Computed values

We ran r²SCAN+rVV10 on the (0001) surface of Mg2IrGa [P63/mmc] and found that its work function is 3.16 eV.
When ThSiS4 [I41/a] is calculated with DFT (PBEsol), the bulk modulus is 91 GPa.
When Ta4Ag3Al4C2 [P-3m1] is calculated with DFT (r2SCAN), the mean linear thermal expansion at 300 K in the full quasi-harmonic approximation by r2SCAN is 10.7 10⁻⁶/K, the share of the positive part of the expansion at 300 K that modes with a negative Grüneisen parameter cancel, by r2SCAN is 0.00 %, the lowest thermal expansion in any direction at 300 K by r2SCAN is 9.7 10⁻⁶/K and the highest thermal expansion in any direction at 300 K by r2SCAN is 10.9 10⁻⁶/K.
When Hf4TaGe3 [I4/mcm] is calculated with DFT (r2SCAN), the density is 12.61 g/cm³, the energy above competing phases is 46 meV/atom, the cohesive energy is 6.30 eV/atom and the states at Fermi level is 0.54 per eV per atom.
When Ca3ZnO4 [I-43m] (ion: Cu, by: interstitial, directions: 1) is calculated with r²SCAN (on a learned potential's structures, which DFT didn't relax again where its forces were small, with any size correction from that potential's own relaxations) (remark: here with no correction for the supercell's size), the migration barrier for interstitial Cu along the easiest path is 3.27 eV.
We ran DFT (r2SCAN) on the (100) surface of NiRhP6 [C2/m] and found that its surface energy is 0.99 J/m².
When Zr15Ni16Sn14Sb2 [I-42m] is calculated with DFT (r2SCAN), the bulk modulus is 127 GPa.
When Rb2CaZrO4 [Pbcm] is calculated with r²SCAN+rVV10, the magnetic moment is 0.00 μB per atom.